DFT results

At the HSE06 on r²SCAN geometries level, an In atom (with a share of the trapped electrons; neighbours O at 2.14, 2.17, 2.19, 2.21 and 2.24 Å; nearest metal Ga at 2.74 Å; 4.63 Å from the defect) at interstitial H (charge -1; as a hydroxyl; nearest metals Ga at 2.5 Å, Ga at 2.7 Å, In at 2.8 Å, Ga at 3.2 Å and Zn at 3.2 Å) in amorphous-phase InGaZnO₄ (remark: such values missed their lab check, which had only other elements; a learned potential made the glass; it may ionize in a larger cell; metals trap two of the electrons, and in HSE06 such forms are almost never as stable as charge +1; includes a lasting rearrangement of the glass) shows a ¹¹⁵In quadrupole coupling C_Q (eQV_zz/h) of 180 MHz and an asymmetry parameter of the nuclear quadrupole interaction of 0.74. According to DFT-HSE06, B at the Si position paired with H in an interstitial position in disilicon dinitride oxide [Cmc2₁, no. 36] (charge +1, spin 1/2, about C1 symmetry, nucleus: O with 2 Si at 1.61 to 1.64 Å, 2.77 Å from the atom with the most spin) has a site-projected net spin of p character (PAW sphere) of 0.020 electrons.